Within r2SCAN, the (100) surface of Ni2InSb [Pmn21] (7.6 Å film) is found to have an electron work function of 4.55 eV.
Within r2SCAN, a tetragonal NbWO4(100) slab [P-421m, #113] (t_film = 4.9 Å) is found to have an electron work function of 4.58 eV.
Within r2SCAN, a slab model of the (110) surface of Co (thickness ~8 Å, Cu replacing the outermost Co atoms) is found to have an electron work function of 4.42 eV.
The (110) surface of CoCu2Ti [P4mm] (6.4 Å film) was studied in PBE, where its electron work function equals 4.47 eV.
Within PBEsol, a tetragonal SrPd2P2(100) slab [I4/mmm, #139] (t_film = 8.4 Å) is found to have an electron work function of 3.80 eV.
An atomically thin sheet of rhombohedral AgBiPCl [R3m, #160] (N = 3 layers) was studied in rev-vdW-DF2 (remark: doubtful), where its electron work function equals 3.86 eV.
Within PBEsol, the (101) surface of MgHg2 [I4/mmm] (10.5 Å film) is found to have an electron work function of 4.22 eV.
Within LDA, a tetragonal Zr2Au(100) slab [I4/mmm, #139] (t_film = 8.3 Å) is found to have an electron work function of 3.75 eV.
an orthorhombic NbWMoC3(010) slab [Amm2, #38] (t_film = 7.4 Å) was studied in PBEsol, where its electron work function equals 4.25 eV.
Within r2SCAN, a monoclinic Hf3CN2(100) slab [C2/m, #12] (t_film = 4.9 Å) is found to have an electron work function of 3.66 eV.
an antifluorite Be2B(311) slab (t_film = 11.0 Å) was studied in PBEsol+D3(BJ), where its electron work function equals 4.92 eV.
Within r2SCAN+rVV10, an orthorhombic NbPS(001) slab [Immm, #71] (t_film = 17.9 Å) is found to have an electron work function of 5.20 eV.